At the HSE06 level, InP (P42/mnm) shows a computed E_g^dir of 1.55 eV and a computed energy gap including spin-orbit interaction of 1.52 eV. Experimentally, InP (F-43m) has a band gap of 1.35 eV (300 K). Experimentally, InP (zincblende, F-43m) has a band gap of 1.34 eV (300 K).
At the HSE06 level, CuCdCr₄O₈ (I-4m2) shows a computed E_g^dir of 2.29 eV.
According to HSE06, NaLa₂InSe₄ (P2/m) has a computed E_g^dir of 1.58 eV and a computed energy gap including spin-orbit interaction of 1.14 eV.
At the HSE06 level, Ag₂Te₄O₁₁ (P-1) shows a computed E_g^dir of 2.95 eV, a computed energy gap including spin-orbit interaction of 2.79 eV and a computed direct band gap with SOC of 2.93 eV.
At the HSE06 level, C₇H₄BrN₃O₂ (P2₁/c) shows a computed E_g^dir of 2.56 eV and a computed energy gap including spin-orbit interaction of 2.56 eV.
At the HSE06 level, BaLa₂Ge₂S₈ (Cc) shows a computed E_g^dir of 3.49 eV and a computed energy gap including spin-orbit interaction of 3.41 eV.
According to HSE06, Ba₂Sm₂Fe₄O₁₁ (Cmmm) (remark: 4f levels left out) has a computed E_g^dir of 3.63 eV.
According to r²SCAN+rVV10, C₁₀H₁₂N₂O₁₁S₂U (P-1) has a computed E_g^dir of 2.47 eV and a computed energy gap including spin-orbit interaction of 2.18 eV.